Computed values

## Ge(100)-(2×1), with one SH and one H on each dimer, and every SH on the same side of the row, recoil ejection of SH from the surface, single trajectory, recoil energy 3.325 eV, whole SH group kicked along the outward surface normal, 1 S–Ge bond to the surface, group's S atom 0.23 Å below the topmost atom, 1.28 nm² cell, 0 K
r2SCAN molecular dynamics results
spin magnetic moment within the atom-centered spheres of the SH at 13.09 fs into the trajectory: 0.00 μB
spin magnetic moment within the atom-centered spheres of the SH at 26.08 fs into the trajectory: 0.00 μB
spin magnetic moment within the atom-centered spheres of the SH at 45.88 fs into the trajectory: 0.00 μB
spin magnetic moment within the atom-centered spheres of the SH at 70.08 fs into the trajectory: 0.42 μB
spin magnetic moment within the atom-centered spheres of the SH at 103.08 fs into the trajectory: 0.49 μB